Computed values

| Formula | Space group | Case | Theory | Remark | Result | experiment |
|---|---|---|---|---|---|---|
| PtSSe | P3m1 | P3m1 order with 20% unlike pairs | PBE+D3(BJ) | - | density of states within about 0.4 eV of the Fermi energy 0.199 states/eV per atom; energy difference ΔE with respect to the P3m1 arrangement having 60% dissimilar-atom pairs 2.746 meV atom⁻¹ | - |
| InBeN | Cmce | - | WC | - | density of states within about 0.4 eV of the Fermi energy 0.097 states/eV per atom | - |
| Ba3Te7Zr2 | I4/mmm | - | PBEsol | - | density of states within about 0.4 eV of the Fermi energy 0.211 states/eV per atom | - |
| AuInTe2 | I4/mcm | - | LDA | - | density of states within about 0.4 eV of the Fermi energy 0.578 states/eV per atom | - |
| Mn3NNi | P-4m2 | - | TPSS | - | density of states within about 0.4 eV of the Fermi energy 0.802 states/eV per atom; highest spin moment of any atom 2.706 μ_B | - |
| CHfN2Zr2 | C2/c | - | LDA | - | density of states within about 0.4 eV of the Fermi energy 0.273 states/eV per atom | - |
| C6HfTa5 | P-3m1 | - | WC | - | density of states within about 0.4 eV of the Fermi energy 0.300 states/eV per atom | - |
| MoS2Se2Ti | P3m1 | +1.5% uniaxial strain along [11-20], other dimensions held | PBE+D3(BJ) | doubtful: the average over energy may be far from the value at the Fermi level itself, and can even change the other way | density of states within about 0.4 eV of the Fermi energy 0.286 states/eV per atom | - |
| Fe | I4/mmm | - | r2SCAN | - | density of states within about 0.4 eV of the Fermi energy 1.102 states/eV per atom; highest spin moment of any atom 2.452 μ_B | Fe (γ, Fm-3m): ordered moment 0.7 μB (for Fe, neutron diffraction) |
| Mo2NbSe8W | P-6m2 | +1.5% uniaxial strain along [1-100] | LDA | - | density of states within about 0.4 eV of the Fermi energy 0.229 states/eV per atom | - |
| AlB5N3P3 | P3m1 | - | LDA | - | density of states within about 0.4 eV of the Fermi energy 0.268 states/eV per atom | - |
| C8Mo3Si5 | P3m1 | +2% biaxial strain in the (10-10) plane, other dimensions held | LDA | - | density of states within about 0.4 eV of the Fermi energy 0.402 states/eV per atom; E_strained − E_unstrained 13.83 meV atom⁻¹; mean biaxial stress (tension positive) 10.28 GPa | - |
| Al2NbNi9 | P4/mmm | +1.5% uniaxial strain along [100], other dimensions held | PW91 | doubtful | density of states within about 0.4 eV of the Fermi energy 0.505 states/eV per atom | - |
| Li2MnO8Ta3 | R3m | +1% uniaxial strain along [0001] | rSCAN | - | density of states within about 0.4 eV of the Fermi energy 0.274 states/eV per atom; spin polarisation near the Fermi level 7.96 %; highest spin moment of any atom 4.324 μ_B | - |
| Ga8ScTaTi4 | C2/m | -3% uniaxial strain along [001] | PBE | - | density of states within about 0.4 eV of the Fermi energy 0.667 states/eV per atom; E_strained − E_unstrained 7.652 meV atom⁻¹; σ (uniaxial, tension positive) -4.810 GPa | - |
| As3Ga8N5 | P3m1 | - | PBEsol | - | density of states within about 0.4 eV of the Fermi energy 0.197 states/eV per atom | - |